{"formula": "diboron trioxide (B2O3)", "sg": "No. 5", "xc": "r²SCAN+rVV10", "D_calc [g/cc]": 1.70, "E_hull (compound itself excluded from the hull) [meV/atom]": 60, "cohesive energy [eV atom⁻¹]": 6.75, "measured": "B2O3 (amorphous): density = 1850 kg/m³; B2O3 (phase not stated): cohesive energy = 6.467 eV per atom (heats of formation)"}
{"formula": "SrCa2C3S", "sg": "No. 11", "case": "non-spin-polarized", "xc": "r2SCAN", "D_calc [g/cc]": 3.04}